First-principles data

According to TM, FeIr3 (P4/mmm) (+1.2% biaxial strain in the (110) plane) has a volume of 14 Å³ per atom.

At the HSE06 hybrid DFT level, Y3LiCu2 (P4/mmm) (on the lattice of Y3PdCu2) shows a computed band gap of 0.0 eV.

According to LDA (VWN), zirconium silicide (Zr<sub>2</sub>Si<sub>3</sub>) (Fdd2) has a density of states within about 0.2 eV of the Fermi level of 0.536 states/eV per atom.

According to revTPSS, K<sub>3</sub>TaSeTe<sub>3</sub> (R3m) (remark: doubtful: it includes the strain energy of another functional's geometry) has a formation energy of -0.9 eV per atom.